DFT results

[DFT-LDA] tetragonal (P42/nmc) phase of ZrO2 doped with Y on 12.5% of cation sites, with 3.12% of the O sites vacant for charge compensation, stress-free, Zr28Y4O62 SQS supercell, one configuration (remark: the same calculation in r2SCAN+rVV10 missed its lab check): mean static permittivity (at fixed strain) = 32.2, lowest principal static permittivity (at fixed strain) = 26.7, middle principal static permittivity (at fixed strain) = 34.2, highest principal static permittivity (at fixed strain) = 35.8